Calculated properties

[DFT (PBEsol)] TlGaPAs in Pmm2, Si substituting for Ga, 25% Si: lattice constant a = 4.102 Å, lattice constant b = 4.109 Å, lattice constant c = 5.905 Å, mean distance from the doped site to its 4 nearest neighbours = 2.381 Å, change in volume per atom = 0.514 %
[DFT (PBEsol)] PdSe2 in Pa-3, (100) surface, 6.3 Å film: surface energy = 0.3 J/m2
[DFT (PBE)] (001) IrO2 surface in P4_2/mnm, 9.5 Å film (remark: doubtful: it includes the strain energy of another functional's geometry): surface energy = 2.4 J/m2
[MACE-MPA-0 (machine-learned potential)] Ba2SnTiO6 in P4/mmm: shear modulus (Hill average) = 90.48 GPa, Young's modulus (Hill average) = 224.9 GPa, elastic constant C11 = 274.4 GPa, elastic constant C12 = 76.14 GPa, elastic constant C13 = 90.51 GPa, elastic constant C33 = 249.5 GPa
[DFT (PBEsol)] (010) Ga2AsN surface in Cm, 5.3 Å film: surface energy = 0.9 J/m2
[DFT (PBE)] ordered Sn0.0625Si0.4375Ge0.5 in P1, Al on the Si site (site 2 of 7), 1 in 14: lattice constant a = 3.988 Å, lattice constant b = 6.958 Å, lattice constant c = 14.01 Å, mean distance from the doped site to its 4 nearest neighbours = 2.477 Å, change in volume per atom = 0.591 %
[DFT (PBEsol)] TaNbVN3 in P3m1, Na substituting for Ta, 1 in 4 (remark: doubtful: it includes the strain energy of another functional's geometry): substitution energy = 4.4 eV
[DFT (PBEsol)] (11-20) ordered In0.4Ga0.6As surface in R3m, 6.2 Å film: ionization energy = 5.0 eV
[MACE-MPA-0+D3(BJ) (machine-learned potential)] WMoS2Te2 in P3m1, neutral Mo monovacancy (next to 6 S), 36-atom cell, from the pure elements: defect formation energy = 4.6 eV
[DFT (PBE)] A15 Nb3Pb: lattice constant a = 5.368 Å; vs experiment: a = 5.27 Å (Cr3Si type)
[revPBE] (001) FeB-type HfSi surface, 5.2 Å film: work function = 4.0 eV
[DFT (PBE)] Te4Se5 in P1: mean distance from Se to its 2 nearest neighbours = 2.598 Å